Relaxed structures from a DFT study of atomic H adsorbed on Ni/Si-terminated NiSi(111) precovered with 1.9 Me-amd per nm²

They can include metastable forms and reference structures, such as a clean host or a free molecule. Learned potentials proposed many of the starting structures, and made any amorphous part.

A slab (C12H28N6Ni56Si64), relaxed in rev-vdW-DF2 with the first 68 atoms held:
166
Lattice="12.7812 0 0 -2.3901 12.0786 0 0 0 25" pbc="T T F"
Si 12.391 1.375 6
Si 5.402 4.395 6
Si 11.195 7.415 6
Si 4.207 10.434 6
Ni 7.761 0.351 6.214
Ni 0.773 3.371 6.214
Ni 6.566 6.391 6.214
Ni -0.422 9.41 6.214
Si 2.795 2.331 6.349
Si 8.588 5.351 6.349
Si 1.6 8.37 6.349
Si 7.393 11.39 6.349
Si 8.068 2.721 6.425
Si 1.08 5.741 6.425
Si 6.873 8.76 6.425
Si -0.115 11.78 6.425
Ni 10.09 1.681 6.56
Ni 3.102 4.701 6.56
Ni 8.895 7.721 6.56
Ni 1.907 10.74 6.56
Si 5.46 0.657 6.774
Si 11.253 3.677 6.774
Si 4.265 6.697 6.774
Si 10.058 9.716 6.774
Ni 4.741 2.824 7.511
Ni 10.534 5.844 7.511
Ni 3.546 8.863 7.511
Ni 9.339 11.883 7.511
Ni 1.213 1.257 7.78
Ni 7.007 4.277 7.78
Ni 0.018 7.296 7.78
Ni 5.811 10.316 7.78
Si 7.483 0.404 8.517
Si 0.494 3.424 8.517
Si 6.288 6.443 8.517
Si -0.701 9.463 8.517
Ni 8.646 2.4 8.731
Ni 1.658 5.42 8.731
Ni 7.451 8.439 8.731
Ni 0.463 11.459 8.731
Si 10.668 1.36 8.866
Si 3.16 1.75 8.942
Si 3.68 4.379 8.866
Si 8.953 4.77 8.942
Si 9.473 7.399 8.866
Si 1.965 7.789 8.942
Si 2.485 10.419 8.866
Si 7.758 10.809 8.942
Ni 5.182 0.71 9.077
Ni 10.975 3.73 9.077
Ni 3.987 6.749 9.077
Ni 9.78 9.769 9.077
Si 6.345 2.706 9.291
Si -0.643 5.725 9.291
Si 5.15 8.745 9.291
Si -1.838 11.765 9.291
Ni -0.167 1.853 10.028
Ni 5.627 4.873 10.028
Ni -1.362 7.892 10.028
Ni 4.432 10.912 10.028
Ni 9.087 0.286 10.296
Ni 2.099 3.305 10.296
Ni 7.892 6.325 10.296
Ni 0.903 9.345 10.296
Si 8.368 2.453 11.033
Si 1.38 5.472 11.033
Si 7.173 8.492 11.033
Si 0.185 11.512 11.033
Ni 3.713 1.445 11.255
Ni 9.524 4.467 11.261
Ni 2.514 7.484 11.264
Ni 8.314 10.5 11.263
Si 5.762 0.401 11.388
Si 11.024 0.794 11.433
Si 11.558 3.399 11.393
Si 4.557 6.413 11.416
Si 9.832 6.834 11.43
Si 10.354 9.436 11.396
Si 2.839 9.86 11.429
Si 4.034 3.815 11.462
Ni 4.842 8.767 11.543
Ni -2.14 11.785 11.55
Ni 6.058 2.756 11.596
Ni -0.943 5.748 11.551
Si 7.236 4.739 11.761
Si 1.417 1.721 11.873
Si 0.219 7.76 11.876
Si 6.02 10.771 11.864
Ni 7.704 0.902 12.591
Ni 0.713 3.936 12.597
Ni 6.514 6.929 12.558
Ni -0.494 9.968 12.608
Ni 9.936 2.365 12.818
Ni 2.961 5.401 12.838
Ni 8.731 8.379 12.808
Ni 1.757 11.428 12.813
Ni 11.527 0.476 13.644
Si 3.434 1.42 13.63
Si 9.169 4.42 13.641
Ni 10.302 6.492 13.631
Si 2.24 7.458 13.64
Ni 3.353 9.532 13.637
Si 8.056 10.462 13.646
Ni 4.529 3.499 13.691
Si 11.882 2.851 13.907
Ni 6.841 4.621 13.939
Si -0.5 5.455 13.878
Si 5.321 8.438 13.859
Si 10.651 8.868 13.915
Si -1.675 11.498 13.877
Si 3.719 11.894 13.903
Si 6.445 2.353 13.975
Si 4.935 5.872 13.991
Si 9.338 0.663 14.242
Ni 1.123 1.738 14.176
Ni -0.086 7.779 14.18
Si 1.169 9.725 14.241
Ni 5.741 10.769 14.16
Si 2.345 3.706 14.253
Si 8.085 6.628 14.265
H 7.838 6.988 15.715
H 10.096 2.795 15.95
N 9.011 1.01 15.998
N 2.021 4.053 16.007
H 3.264 5.734 16.003
N 0.884 10.082 16.002
H 2.21 11.699 15.99
N 5.634 11.013 16.15
N 0.988 1.997 16.165
N -0.267 8.088 16.16
H -1.063 6.177 16.446
H 0.472 0.001 16.49
C 9.384 2.282 16.611
C 2.502 5.276 16.648
H 5.634 8.986 16.647
H 4.028 9.72 16.597
C 1.425 11.282 16.637
C 8.354 0.064 16.731
H 8.513 2.949 16.735
C 1.322 3.137 16.73
C 0.126 9.21 16.722
H 1.694 6.018 16.777
H 0.658 12.068 16.762
H 11.984 1.137 16.948
C -1.067 7.154 16.946
C 5.074 9.901 16.9
C 0.298 0.983 16.951
H 10.657 7.474 17.01
H 9.874 2.137 17.588
H 2.974 5.066 17.62
H 1.883 11.054 17.613
H 0.654 0.943 17.994
H -0.671 7.025 17.968
H 5.125 10.033 17.991
C 0.939 3.487 18.147
C -0.25 9.569 18.139
C 8.028 0.399 18.165
H 7.68 1.438 18.234
H 0.726 4.56 18.231
H -0.275 10.655 18.278
H -1.238 9.168 18.389
H 0.046 2.937 18.461
H 4.85 11.832 18.563
H 8.914 0.304 18.813
H 1.753 3.255 18.854
H 0.474 9.154 18.86

A slab (C12H28N6Ni56Si64), relaxed in rev-vdW-DF2 with the first 68 atoms held:
166
Lattice="12.7812 0 0 -2.3901 12.0786 0 0 0 25" pbc="T T F"
Si 12.391 1.375 6
Si 5.402 4.395 6
Si 11.195 7.415 6
Si 4.207 10.434 6
Ni 7.761 0.351 6.214
Ni 0.773 3.371 6.214
Ni 6.566 6.391 6.214
Ni -0.422 9.41 6.214
Si 2.795 2.331 6.349
Si 8.588 5.351 6.349
Si 1.6 8.37 6.349
Si 7.393 11.39 6.349
Si 8.068 2.721 6.425
Si 1.08 5.741 6.425
Si 6.873 8.76 6.425
Si -0.115 11.78 6.425
Ni 10.09 1.681 6.56
Ni 3.102 4.701 6.56
Ni 8.895 7.721 6.56
Ni 1.907 10.74 6.56
Si 5.46 0.657 6.774
Si 11.253 3.677 6.774
Si 4.265 6.697 6.774
Si 10.058 9.716 6.774
Ni 4.741 2.824 7.511
Ni 10.534 5.844 7.511
Ni 3.546 8.863 7.511
Ni 9.339 11.883 7.511
Ni 1.213 1.257 7.78
Ni 7.007 4.277 7.78
Ni 0.018 7.296 7.78
Ni 5.811 10.316 7.78
Si 7.483 0.404 8.517
Si 0.494 3.424 8.517
Si 6.288 6.443 8.517
Si -0.701 9.463 8.517
Ni 8.646 2.4 8.731
Ni 1.658 5.42 8.731
Ni 7.451 8.439 8.731
Ni 0.463 11.459 8.731
Si 10.668 1.36 8.866
Si 3.16 1.75 8.942
Si 3.68 4.379 8.866
Si 8.953 4.77 8.942
Si 9.473 7.399 8.866
Si 1.965 7.789 8.942
Si 2.485 10.419 8.866
Si 7.758 10.809 8.942
Ni 5.182 0.71 9.077
Ni 10.975 3.73 9.077
Ni 3.987 6.749 9.077
Ni 9.78 9.769 9.077
Si 6.345 2.706 9.291
Si -0.643 5.725 9.291
Si 5.15 8.745 9.291
Si -1.838 11.765 9.291
Ni -0.167 1.853 10.028
Ni 5.627 4.873 10.028
Ni -1.362 7.892 10.028
Ni 4.432 10.912 10.028
Ni 9.087 0.286 10.296
Ni 2.099 3.305 10.296
Ni 7.892 6.325 10.296
Ni 0.903 9.345 10.296
Si 8.368 2.453 11.033
Si 1.38 5.472 11.033
Si 7.173 8.492 11.033
Si 0.185 11.512 11.033
Ni 3.741 1.441 11.247
Ni 9.524 4.462 11.272
Ni 2.549 7.479 11.251
Ni 8.339 10.505 11.259
Si 5.732 0.373 11.407
Si 11.505 3.368 11.423
Si 4.564 6.396 11.428
Si 10.312 9.409 11.413
Si 2.843 9.845 11.448
Si 11.035 0.761 11.473
Si 4.059 3.78 11.5
Si 9.848 6.797 11.455
Ni 6.081 2.726 11.612
Ni -0.909 5.721 11.572
Ni 4.857 8.765 11.583
Ni -2.115 11.77 11.579
Si 1.474 1.704 11.723
Si 7.237 4.747 11.74
Si 0.268 7.745 11.71
Si 6.072 10.75 11.737
Ni 7.651 0.837 12.569
Ni 0.643 3.881 12.568
Ni 6.489 6.927 12.581
Ni -0.57 9.93 12.572
Ni 2.945 5.36 12.816
Ni 8.754 8.321 12.837
Ni 1.748 11.397 12.829
Ni 9.915 2.287 12.855
Si 3.385 1.374 13.645
Si 2.154 7.395 13.635
Ni 11.536 0.33 13.704
Ni 4.573 3.416 13.744
Si 9.141 4.348 13.659
Ni 10.392 6.355 13.661
Ni 3.248 9.457 13.687
Si 7.976 10.358 13.668
Ni -0.14 7.679 13.841
Ni 1.068 1.658 13.855
Ni 6.82 4.707 13.888
Ni 5.638 10.537 13.865
Si 6.892 2.504 13.997
Si -0.205 5.478 13.999
Si 4.869 5.82 14.027
Si 5.181 8.319 13.979
Si 10.639 8.673 14.046
Si -1.433 11.534 14.011
Si 3.699 11.734 14.007
Si 11.837 2.648 14.051
Si 9.271 0.51 14.21
Si 2.307 3.639 14.192
Si 1.035 9.691 14.204
Si 8.141 6.596 14.251
N 6.152 0.471 15.564
N 11.92 3.481 15.61
N 10.72 9.467 15.623
C 7.197 1.527 15.696
N 1.542 3.975 15.73
C 0.186 4.545 15.704
H 7.854 6.876 15.708
C -1.068 10.574 15.716
N 8.55 0.941 15.754
N 0.308 10.044 15.759
H 10.151 2.619 16.309
H 2.03 11.617 16.262
C 5.088 0.364 16.545
C 10.806 3.471 16.545
H 10.186 4.388 16.473
H 9.135 8.394 16.461
H 8.877 10.153 16.466
H 4.466 1.281 16.589
C 9.644 9.36 16.592
H 1.81 0.257 16.841
H 2.982 2.937 16.836
H 5.988 2.988 16.761
H -0.99 6.034 16.769
H 1.674 8.87 16.837
H -2.322 11.989 16.794
C 6.952 2.47 16.872
H 7.739 3.238 16.879
C -0.031 5.504 16.871
H 0.772 6.255 16.855
C -1.326 11.529 16.88
H 7.48 11.822 16.858
C 8.9 0.244 16.989
C 2.04 3.48 17.006
C 0.714 9.386 16.997
H 5.761 11.551 17.248
H -0.033 8.636 17.316
H 1.321 2.783 17.476
H 5.481 0.165 17.557
H 11.153 3.366 17.586
H 10.024 9.404 17.624
H 2.252 4.298 17.715
H 8.996 0.943 17.837
H 6.959 1.951 17.844
H -0.014 4.997 17.849
H 0.857 10.11 17.819
H -1.252 11.036 17.863

A slab (C12H28N6Ni56Si64), relaxed in rev-vdW-DF2 with the first 68 atoms held:
166
Lattice="12.7812 0 0 -2.3901 12.0786 0 0 0 25" pbc="T T F"
Si 12.391 1.375 6
Si 5.402 4.395 6
Si 11.195 7.415 6
Si 4.207 10.434 6
Ni 7.761 0.351 6.214
Ni 0.773 3.371 6.214
Ni 6.566 6.391 6.214
Ni -0.422 9.41 6.214
Si 2.795 2.331 6.349
Si 8.588 5.351 6.349
Si 1.6 8.37 6.349
Si 7.393 11.39 6.349
Si 8.068 2.721 6.425
Si 1.08 5.741 6.425
Si 6.873 8.76 6.425
Si -0.115 11.78 6.425
Ni 10.09 1.681 6.56
Ni 3.102 4.701 6.56
Ni 8.895 7.721 6.56
Ni 1.907 10.74 6.56
Si 5.46 0.657 6.774
Si 11.253 3.677 6.774
Si 4.265 6.697 6.774
Si 10.058 9.716 6.774
Ni 4.741 2.824 7.511
Ni 10.534 5.844 7.511
Ni 3.546 8.863 7.511
Ni 9.339 11.883 7.511
Ni 1.213 1.257 7.78
Ni 7.007 4.277 7.78
Ni 0.018 7.296 7.78
Ni 5.811 10.316 7.78
Si 7.483 0.404 8.517
Si 0.494 3.424 8.517
Si 6.288 6.443 8.517
Si -0.701 9.463 8.517
Ni 8.646 2.4 8.731
Ni 1.658 5.42 8.731
Ni 7.451 8.439 8.731
Ni 0.463 11.459 8.731
Si 10.668 1.36 8.866
Si 3.16 1.75 8.942
Si 3.68 4.379 8.866
Si 8.953 4.77 8.942
Si 9.473 7.399 8.866
Si 1.965 7.789 8.942
Si 2.485 10.419 8.866
Si 7.758 10.809 8.942
Ni 5.182 0.71 9.077
Ni 10.975 3.73 9.077
Ni 3.987 6.749 9.077
Ni 9.78 9.769 9.077
Si 6.345 2.706 9.291
Si -0.643 5.725 9.291
Si 5.15 8.745 9.291
Si -1.838 11.765 9.291
Ni -0.167 1.853 10.028
Ni 5.627 4.873 10.028
Ni -1.362 7.892 10.028
Ni 4.432 10.912 10.028
Ni 9.087 0.286 10.296
Ni 2.099 3.305 10.296
Ni 7.892 6.325 10.296
Ni 0.903 9.345 10.296
Si 8.368 2.453 11.033
Si 1.38 5.472 11.033
Si 7.173 8.492 11.033
Si 0.185 11.512 11.033
Ni 3.71 1.451 11.291
Ni 9.531 4.474 11.283
Ni 2.563 7.487 11.252
Ni 8.303 10.493 11.251
Si 5.737 0.379 11.412
Si 11.021 0.788 11.447
Si 11.557 3.401 11.415
Si 4.041 3.81 11.444
Si 4.579 6.403 11.429
Si 10.309 9.42 11.406
Si 9.834 6.824 11.478
Ni 4.842 8.763 11.548
Si 2.842 9.858 11.454
Ni -2.159 11.783 11.519
Ni 6.061 2.743 11.599
Ni -0.912 5.765 11.588
Si 0.291 7.728 11.682
Si 1.406 1.728 11.782
Si 7.229 4.74 11.756
Si 6.018 10.763 11.873
Ni 7.682 0.879 12.602
Ni 0.683 3.954 12.644
Ni 6.518 6.93 12.585
Ni -0.565 9.935 12.601
Ni 9.913 2.321 12.813
Ni 2.97 5.373 12.824
Ni 8.807 8.373 12.923
Ni 1.717 11.373 12.856
Si 9.155 4.368 13.641
Si 8.039 10.436 13.619
Ni 11.55 0.428 13.674
Si 3.342 1.37 13.676
Ni 4.482 3.442 13.662
Ni 10.344 6.396 13.708
Si 2.203 7.375 13.665
Ni 3.245 9.469 13.691
Ni -0.13 7.482 13.798
Si -1.544 11.622 13.753
Ni 6.82 4.586 13.927
Si 5.262 8.427 13.857
Si 3.68 11.853 13.925
Ni 1.041 1.732 13.987
Si 6.417 2.325 13.973
Si 11.827 2.801 13.953
Si 4.912 5.836 14.006
Si 10.791 8.711 14.063
Si 9.339 0.622 14.23
Si 2.288 3.688 14.241
Si -0.505 5.245 14.182
Si 0.969 9.502 14.19
Ni 5.708 10.738 14.172
Si 8.104 6.572 14.272
H 7.819 6.85 15.737
N 10.893 9.384 15.819
H 9.64 2.915 15.886
N 0.428 9.935 15.908
N 9.13 0.898 16.016
N 2.098 4.12 16.031
N -0.034 5.151 16.043
H 8.951 8.642 16.044
H 4.102 3.532 16.153
H 10.949 6.206 16.183
H 2.469 10.197 16.244
N 5.778 10.887 16.175
H 4.654 9.14 16.381
C -0.821 9.936 16.427
C 9.626 9.334 16.561
H 9.132 10.324 16.579
C 9.559 2.137 16.657
C 1.034 4.652 16.669
C 1.522 10.484 16.723
C 3.27 3.745 16.839
H 1.492 11.588 16.754
C 6.291 11.938 16.773
C -1.1 5.747 16.864
C 5.306 9.776 16.993
H 10.55 2.04 17.14
H 6.142 9.14 17.341
H 8.819 2.482 17.396
H 3.084 2.834 17.436
H 3.584 4.566 17.5
H 11.153 4.986 17.463
H -0.709 6.536 17.527
H 9.772 8.97 17.589
H 1.513 10.079 17.747
C -1.029 10.612 17.76
H -2.045 11.009 17.841
H 4.729 10.114 17.87
H -0.333 11.45 17.881
C 1.073 4.684 18.179
C 6.425 12.027 18.274
H 1.563 5.608 18.532
H 9.665 0.578 18.559
H 1.636 3.837 18.581
H 0.067 4.659 18.608
H -0.868 9.915 18.601
H 7.909 0.387 18.725
H 6.567 11.033 18.713

A slab (C12H28N6Ni56Si64), relaxed in rev-vdW-DF2 with the first 68 atoms held:
166
Lattice="12.7812 0 0 -2.3901 12.0786 0 0 0 25" pbc="T T F"
Si 12.391 1.375 6
Si 5.402 4.395 6
Si 11.195 7.415 6
Si 4.207 10.434 6
Ni 7.761 0.351 6.214
Ni 0.773 3.371 6.214
Ni 6.566 6.391 6.214
Ni -0.422 9.41 6.214
Si 2.795 2.331 6.349
Si 8.588 5.351 6.349
Si 1.6 8.37 6.349
Si 7.393 11.39 6.349
Si 8.068 2.721 6.425
Si 1.08 5.741 6.425
Si 6.873 8.76 6.425
Si -0.115 11.78 6.425
Ni 10.09 1.681 6.56
Ni 3.102 4.701 6.56
Ni 8.895 7.721 6.56
Ni 1.907 10.74 6.56
Si 5.46 0.657 6.774
Si 11.253 3.677 6.774
Si 4.265 6.697 6.774
Si 10.058 9.716 6.774
Ni 4.741 2.824 7.511
Ni 10.534 5.844 7.511
Ni 3.546 8.863 7.511
Ni 9.339 11.883 7.511
Ni 1.213 1.257 7.78
Ni 7.007 4.277 7.78
Ni 0.018 7.296 7.78
Ni 5.811 10.316 7.78
Si 7.483 0.404 8.517
Si 0.494 3.424 8.517
Si 6.288 6.443 8.517
Si -0.701 9.463 8.517
Ni 8.646 2.4 8.731
Ni 1.658 5.42 8.731
Ni 7.451 8.439 8.731
Ni 0.463 11.459 8.731
Si 10.668 1.36 8.866
Si 3.16 1.75 8.942
Si 3.68 4.379 8.866
Si 8.953 4.77 8.942
Si 9.473 7.399 8.866
Si 1.965 7.789 8.942
Si 2.485 10.419 8.866
Si 7.758 10.809 8.942
Ni 5.182 0.71 9.077
Ni 10.975 3.73 9.077
Ni 3.987 6.749 9.077
Ni 9.78 9.769 9.077
Si 6.345 2.706 9.291
Si -0.643 5.725 9.291
Si 5.15 8.745 9.291
Si -1.838 11.765 9.291
Ni -0.167 1.853 10.028
Ni 5.627 4.873 10.028
Ni -1.362 7.892 10.028
Ni 4.432 10.912 10.028
Ni 9.087 0.286 10.296
Ni 2.099 3.305 10.296
Ni 7.892 6.325 10.296
Ni 0.903 9.345 10.296
Si 8.368 2.453 11.033
Si 1.38 5.472 11.033
Si 7.173 8.492 11.033
Si 0.185 11.512 11.033
Ni 2.543 7.483 11.245
Ni 3.729 1.453 11.287
Ni 9.527 4.466 11.271
Ni 8.334 10.503 11.253
Si 5.721 0.362 11.417
Si 11.555 3.384 11.435
Si 4.071 3.789 11.429
Si 4.553 6.404 11.42
Si 9.829 6.833 11.432
Si 10.324 9.432 11.408
Si 11.039 0.764 11.504
Si 2.846 9.838 11.458
Ni 6.096 2.713 11.578
Ni -0.928 5.746 11.58
Ni 4.851 8.757 11.562
Ni -2.111 11.784 11.605
Si 7.236 4.754 11.743
Si 0.268 7.735 11.727
Si 6.067 10.753 11.743
Si 1.435 1.729 11.758
Ni 7.653 0.855 12.566
Ni 0.716 3.915 12.606
Ni -0.543 9.909 12.577
Ni 6.416 6.952 12.665
Ni 9.911 2.338 12.834
Ni 2.971 5.328 12.786
Ni 8.748 8.37 12.838
Ni 1.732 11.359 12.848
Ni 4.643 3.273 13.613
Si 9.084 4.386 13.643
Ni 10.264 6.427 13.634
Si 2.199 7.36 13.639
Si 3.338 1.307 13.668
Ni 3.28 9.448 13.702
Si 8.001 10.428 13.66
Ni 11.578 0.412 13.752
Ni 1.07 1.742 13.943
Ni 6.766 4.717 13.893
Ni -0.132 7.502 13.867
Si 5.315 8.497 13.89
Ni 5.665 10.69 13.884
Si 6.899 2.507 13.967
Si 11.858 2.8 14
Si -0.629 5.286 13.972
Si 10.699 8.699 14.001
Si -1.329 11.59 14.012
Si 3.671 11.76 14.026
Si 9.306 0.596 14.211
Si 2.461 3.632 14.223
Si 4.693 5.525 14.216
Si 1.046 9.601 14.209
Si 8.072 6.641 14.258
N 6.146 0.518 15.583
N 10.769 9.486 15.577
N 8.552 0.99 15.744
C 7.202 1.571 15.69
H 7.875 6.927 15.729
C -1.013 10.581 15.707
N 0.361 10.041 15.765
N 2.342 4.219 15.974
N 4.129 5.771 15.975
H 1.011 2.635 16.269
H 5.941 6.765 16.289
H 1.999 11.715 16.291
H 9.219 8.359 16.408
C 5.043 0.489 16.53
H 4.416 1.405 16.476
H 8.936 10.113 16.487
C 3.06 5.202 16.554
C 9.716 9.326 16.564
H 6.008 3.059 16.731
C 6.97 2.539 16.848
H 7.766 3.299 16.832
C 1.31 3.559 16.788
C 4.973 6.655 16.793
H 1.704 8.834 16.826
H -2.276 11.971 16.803
H 1.859 0.233 16.88
H 0.404 4.181 16.89
H 4.532 7.661 16.897
C -1.282 11.507 16.891
H 7.542 11.96 16.861
C 8.98 0.411 17.011
C 0.718 9.303 16.973
H -0.013 8.502 17.196
H 5.85 11.76 17.392
H 5.4 0.374 17.567
H 10.119 9.335 17.589
H 9.145 1.183 17.783
H 6.983 2.039 17.83
H 1.693 3.288 17.783
H 5.161 6.224 17.788
C 2.638 5.677 17.922
H 0.792 9.969 17.851
H -1.222 10.991 17.863
H 1.547 5.644 18.017
H 2.962 6.708 18.097
H 3.063 5.047 18.721

A slab (C12H27N6Ni56Si64), relaxed in rev-vdW-DF2 with the first 68 atoms held:
165
Lattice="12.7812 0 0 -2.3901 12.0786 0 0 0 25" pbc="T T F"
Si 12.391 1.375 6
Si 5.402 4.395 6
Si 11.195 7.415 6
Si 4.207 10.434 6
Ni 7.761 0.351 6.214
Ni 0.773 3.371 6.214
Ni 6.566 6.391 6.214
Ni -0.422 9.41 6.214
Si 2.795 2.331 6.349
Si 8.588 5.351 6.349
Si 1.6 8.37 6.349
Si 7.393 11.39 6.349
Si 8.068 2.721 6.425
Si 1.08 5.741 6.425
Si 6.873 8.76 6.425
Si -0.115 11.78 6.425
Ni 10.09 1.681 6.56
Ni 3.102 4.701 6.56
Ni 8.895 7.721 6.56
Ni 1.907 10.74 6.56
Si 5.46 0.657 6.774
Si 11.253 3.677 6.774
Si 4.265 6.697 6.774
Si 10.058 9.716 6.774
Ni 4.741 2.824 7.511
Ni 10.534 5.844 7.511
Ni 3.546 8.863 7.511
Ni 9.339 11.883 7.511
Ni 1.213 1.257 7.78
Ni 7.007 4.277 7.78
Ni 0.018 7.296 7.78
Ni 5.811 10.316 7.78
Si 7.483 0.404 8.517
Si 0.494 3.424 8.517
Si 6.288 6.443 8.517
Si -0.701 9.463 8.517
Ni 8.646 2.4 8.731
Ni 1.658 5.42 8.731
Ni 7.451 8.439 8.731
Ni 0.463 11.459 8.731
Si 10.668 1.36 8.866
Si 3.16 1.75 8.942
Si 3.68 4.379 8.866
Si 8.953 4.77 8.942
Si 9.473 7.399 8.866
Si 1.965 7.789 8.942
Si 2.485 10.419 8.866
Si 7.758 10.809 8.942
Ni 5.182 0.71 9.077
Ni 10.975 3.73 9.077
Ni 3.987 6.749 9.077
Ni 9.78 9.769 9.077
Si 6.345 2.706 9.291
Si -0.643 5.725 9.291
Si 5.15 8.745 9.291
Si -1.838 11.765 9.291
Ni -0.167 1.853 10.028
Ni 5.627 4.873 10.028
Ni -1.362 7.892 10.028
Ni 4.432 10.912 10.028
Ni 9.087 0.286 10.296
Ni 2.099 3.305 10.296
Ni 7.892 6.325 10.296
Ni 0.903 9.345 10.296
Si 8.368 2.453 11.033
Si 1.38 5.472 11.033
Si 7.173 8.492 11.033
Si 0.185 11.512 11.033
Ni 9.529 4.437 11.216
Ni 2.542 7.486 11.242
Ni 3.729 1.454 11.288
Ni 8.334 10.505 11.25
Si 5.725 0.367 11.417
Si 11.568 3.388 11.428
Si 4.071 3.788 11.428
Si 4.553 6.412 11.403
Si 10.317 9.425 11.407
Si 11.045 0.762 11.495
Si 9.82 6.811 11.469
Si 2.84 9.844 11.459
Ni 6.101 2.717 11.574
Ni -0.926 5.747 11.579
Ni 4.845 8.768 11.554
Ni -2.109 11.782 11.606
Si 0.267 7.736 11.728
Si 6.068 10.756 11.743
Si 1.433 1.732 11.767
Si 7.235 4.771 11.769
Ni 7.653 0.866 12.573
Ni 0.72 3.925 12.618
Ni -0.549 9.916 12.58
Ni 6.411 6.953 12.653
Ni 9.927 2.333 12.82
Ni 2.98 5.338 12.782
Ni 8.738 8.361 12.864
Ni 1.734 11.37 12.851
Ni 4.661 3.296 13.611
Si 9.146 4.381 13.591
Si 2.203 7.371 13.636
Ni 11.583 0.422 13.749
Si 3.35 1.325 13.672
Ni 10.283 6.451 13.691
Ni 3.272 9.463 13.707
Si 8.006 10.441 13.656
Ni 6.818 4.741 13.942
Ni -0.125 7.516 13.871
Si 5.29 8.493 13.878
Ni 5.666 10.688 13.884
Ni 1.083 1.758 13.958
Si 6.895 2.521 13.981
Si 11.863 2.807 14.001
Si -0.613 5.297 13.986
Si 10.706 8.719 13.996
Si -1.339 11.602 14.019
Si 3.677 11.77 14.029
Si 9.307 0.602 14.209
Si 2.482 3.653 14.227
Si 4.73 5.564 14.177
Si 1.04 9.616 14.213
Si 8.1 6.582 14.263
N 6.154 0.522 15.588
N 10.754 9.491 15.577
N 8.561 0.999 15.745
C 7.21 1.575 15.697
C -1.028 10.586 15.715
N 0.346 10.047 15.769
N 2.395 4.264 15.973
N 4.205 5.798 15.952
H 1.037 2.707 16.285
H 6.041 6.75 16.253
H 9.168 8.372 16.345
H 2.009 11.713 16.295
C 5.054 0.486 16.538
H 4.426 1.401 16.493
C 3.134 5.24 16.541
C 9.687 9.324 16.545
H 8.925 10.129 16.484
H 6.014 3.056 16.748
H 7.77 3.302 16.844
C 1.356 3.628 16.797
C 5.069 6.669 16.762
H 1.695 8.847 16.832
H -2.294 11.973 16.81
H 1.841 0.227 16.907
C 6.978 2.538 16.86
H 0.462 4.268 16.899
H 4.649 7.684 16.861
C -1.303 11.504 16.903
H 7.572 11.989 16.856
C 9.007 0.434 17.012
C 0.709 9.316 16.98
H -0.021 8.514 17.209
H 5.887 11.781 17.408
H 5.415 0.363 17.573
H 10.074 9.286 17.576
H 9.174 1.214 17.775
H 6.995 2.034 17.84
H 1.738 3.356 17.791
H 5.252 6.238 17.757
C 2.728 5.728 17.909
H 0.784 9.986 17.854
H -1.255 10.978 17.871
H 1.636 5.713 18.01
H 3.069 6.753 18.079
H 3.146 5.093 18.707
